## thermal ALD of CuAl2 on Al/Cu-terminated θ-CuAl2(101) from [CuCl]3, then Al(CH3CH(CH2)CH3)3, doses: 10 Pa for 2 s then 100 Pa for 10 s, with 5 s purges
a mean-field microkinetic model on r2SCAN+rVV10//rev-vdW-DF2 (worse than guessing on published processes) results
remark: this model missed its lab check; growth may be false or begin too cold, as the functionals may put it too far downhill; growth from the precursor alone may be false; saturation is unsure, as dense layers rebuild the surface; self-limited growth, off the film's composition
net Al atom uptake per ALD cycle at 100 °C: 2.2 atoms/nm²
net Cu atom uptake per ALD cycle at 100 °C: 16 atoms/nm²

## thermal ALD of RuAl on Al/Ru-terminated RuAl(110) from Ru(tmm)(CO)3, then AlH(CH3)2, doses: 10 Pa for 2 s then 100 Pa for 10 s, with 5 s purges, tmm: trimethylenemethane
a mean-field microkinetic model on rev-vdW-DF2 (worse than guessing on published processes) results
remark: this model missed its lab check; the model has no sink for the precursor's carbon, so any that stays limits growth; no growth of RuAl, with solid C favoured; that may be false, as this functional puts deposition too far uphill
net Al atom uptake per ALD cycle at 400 °C: 0.00 atoms/nm²
net Ru atom uptake per ALD cycle at 400 °C: 0.00 atoms/nm²

## thermal ALD of Ni2Al3 on Al-terminated Ni2Al3(10-11) from Ni(tmeda)Cl2, then Al(N(CH3)2)3, then H2, doses: 10 Pa for 2 s then 100 Pa for 10 s then 100 Pa for 10 s, with 5 s purges, tmeda: tetramethylethylenediamine
a mean-field microkinetic model on RPBE//rev-vdW-DF2 (worse than guessing on published processes) results
remark: this model missed its lab check; the precursor already loosens a ligand as it lands; the model has no sink for the precursor's carbon, so any that stays limits growth; the precursor may be bound too weakly, as this method favours another spin; no growth of Ni2Al3, with solid C favoured; that may be false, as this functional puts deposition too far uphill
net Al atom uptake per ALD cycle at 200 °C: 0.00 atoms/nm²
net Ni atom uptake per ALD cycle at 200 °C: 0.00 atoms/nm²
net Al atom uptake per ALD cycle at 300 °C: 0.00 atoms/nm²
net Ni atom uptake per ALD cycle at 300 °C: 0.00 atoms/nm²

## thermal ALD of CuAl on Al/Cu-terminated η2-CuAl(001) (axes b < c < a) from Cu(P(CH3)3)(acac), then Al(CH3)2Cl, then H2, doses: 10 Pa for 2 s then 100 Pa for 10 s then 100 Pa for 10 s, with 5 s purges, acac: acetylacetonate
a mean-field microkinetic model on r2SCAN+rVV10//rev-vdW-DF2 (worse than guessing on published processes) results
remark: this model missed its lab check; growth from the precursor alone may be false; the model has no sink for the precursor's carbon, so any that stays limits growth; saturation is unsure, as dense layers rebuild the surface; growth, off the film's composition, with solid Al2O3 favoured; the co-reactant alone keeps depositing its own metal; not yet steady
net Al atom uptake per ALD cycle at 300 °C: 1.1 atoms/nm²
net Cu atom uptake per ALD cycle at 300 °C: 0.62 atoms/nm²